First-principles data

We ran r²SCAN on Cd3Ag2Hg10Te15 in P1 (close pair) and found that its shortest distance between the two Ag atoms is 4.559 Å.